Zr4TiN5 (I4/m), (110) surface, 10.0 Å film | MACE-MPA-0 (machine-learned potential) | specific surface energy: 2.07 J/m^2
Cu2La3(1 0 1) (I4/mmm), film 10.7 angstroms in thickness | r2SCAN meta-GGA | specific surface energy: 1.01 J/m^2
GaInV4C2(11-20) (P-6m2), film 7.4 angstroms in thickness | DFT (PBEsol) | E_vac − EF: 3.86 eV
AlGaInP3(1 1 0) (Cmc21), film 11.6 angstroms in thickness | PBEsol+D3(BJ) (remark: doubtful: it includes the strain energy of another functional's geometry) | specific surface energy: 1.05 J/m^2
ScLa3I4Br4 (Cm) | r²SCAN+D3(BJ) | mean bond length at the Sc site for 6-fold coordination: 2.878 Å | mean bond length at the La site for 6-fold coordination: 3.137 Å
Ag3Cu4 (R-3m) | r²SCAN+SOC | density of states N(E) averaged over approximately EF ± 0.2 eV: 0.273 states/eV per atom
Cu2LaF6(1 1 0) (C2/m), film 7.4 angstroms in thickness | r2SCAN meta-GGA | largest local spin magnetic moment μ_spin: 0.476 μ_B
mitrofanovite Pt3Te4 (R-3m), indium substitutional on platinum (next to 6 Te), 1 in every 12 substituted | DFT (PBEsol) | substitution energy E_sub: 1.09 eV